{"compound": "Nb at the Σ19 (116)[1-10] symmetric tilt grain boundary in bcc Mo", "system": "substituting for Mo 2.2 Å from the boundary plane, one solute atom per 0.61 nm²", "method": "r2SCAN meta-GGA", "remark": "this method missed its lab check", "segregation energy from substitutional solution in bulk molybdenum (negative when the solute is bound) [eV]": 0.10}